PBEsol run on Cu3S4Sb (Pmn2_1), Au dopant on a Sb site (Au_{Sb}), 1 in 4 finished: D(E) averaged from about 0.4 eV below to about 0.4 eV above EF = 0.428 states/eV per atom
r2SCAN+D3(BJ) run on Mo3S4Se4Ti (P3m1), P dopant on a S site (P_{S}) (site 1 of 4), 1 in 16 finished: D(E) averaged from about 0.4 eV below to about 0.4 eV above EF = 0.176 states/eV per atom
PBEsol run on AuCoIr2La6 (R3), Mn dopant on an Ir site (Mn_{Ir}) (next to 1 Co and 6 La), 1 in 6 finished: D(E) averaged from about 0.4 eV below to about 0.4 eV above EF = 0.893 states/eV per atom, spin polarisation near the Fermi level = -7.95 %, net spin magnetisation per cell = 2.367 Bohr magnetons, highest spin magnetic moment among all atomic sites = 2.724 Bohr magnetons
LDA run on In3Pd4 (R-3), Sn dopant on an In site (Sn_{In}), 1 in 12 finished: D(E) averaged from about 0.4 eV below to about 0.4 eV above EF = 0.352 states/eV per atom
HSE06 run on InIr4Ti3 (P4/mmm) finished: D(E) averaged from about 0.4 eV below to about 0.4 eV above EF = 0.377 states/eV per atom
HSE06 run on Ti2O3 (Immm), P substituting for O (site 1 of 2), 1 in 27 (remark: doubtful: the cells may differ in a second way, such as a distortion that only some of them made, so their differences needn't come from the stated change) finished: D(E) averaged from about 0.4 eV below to about 0.4 eV above EF = 0.237 states/eV per atom
PBEsol run on Mg2Pt6B (P4/mmm), neutral Pt interstitial, 36-atom cell finished: D(E) averaged from about 0.4 eV below to about 0.4 eV above EF = 0.482 states/eV per atom
r²SCAN run on Ag2La3Pt7 (C2/m), neutral La vacancy (V_{La}) (16-fold site), 36-atom cell finished: D(E) averaged from about 0.4 eV below to about 0.4 eV above EF = 0.516 states/eV per atom